Simulation summary

| Crystal | Case | Theory | Remark | Result |
|---|---|---|---|---|
| N vacancy with 2 H atoms added near the interface between Si3N4 and the polar faces of GaN | 1.4 Å from the Si3N4/Ga-face GaN(0001) interface (interface 1), on the GaN side | DFT-HSE06 | one site in one model; the passivant doesn't stay bonded at the defect; its depth differs with its charge | total spin magnetization in charge state +2 1 μB; largest Hirshfeld atomic magnetic moment, on Ga, in charge state +2 0.22 μB |
| single H atom on free-standing 1L h-BN with a single B vacancy rimmed by 3 substitutional O atoms | at the maximum of the minimum-energy path through the sheet | HSE06-D3(BJ) on r2SCAN+rVV10 geometries | - | total spin magnetic moment 1 μB; calculated band gap at Γ for a periodic sheet of 71 atoms 1.34 eV |
| interstitial H near the a-La2O3/a-SiO2 interface | on the a-SiO2 side, 3.5 Å from interface 2, bonds: 1 O at charge +1, 1 Si at charge -1 | DFT-HSE06 | one site in one model; its depth differs with its charge | total spin magnetization in charge state -1 0.00 μB; closest-neighbor bond length of the H atom, to Si, charge state -1 1.472 Å; IAO charge on the hydrogen atom (q = -1) -0.20 e |
| one P guest atom on free-standing monolayer h-BN containing a four-atom pore (one N site and its three neighbours) with 6 rim O substituents | at the maximum of the minimum-energy path through the sheet | RPBE-D3(0) on r2SCAN+rVV10 geometries | - | total spin magnetic moment 1 μB |